Simulation summary

## Lu2MgGe2 (P4/mbm), r2SCAN structure
r²SCAN with spin–orbit coupling + Boltzmann transport with a constant mean free path results
remark: not checked against measurements
transverse orbital magnetoresistance Δρ/ρ (averaged over three axes, with field times mean free path at 100 T nm): 2.6 %
transverse orbital magnetoresistance Δρ/ρ (averaged over three axes, with field times mean free path at 1000 T nm): 70 %
longitudinal orbital magnetoresistance Δρ/ρ (averaged over three axes, with field times mean free path at 100 T nm): 0.85 %
longitudinal orbital magnetoresistance Δρ/ρ (averaged over three axes, with field times mean free path at 1000 T nm): 16 %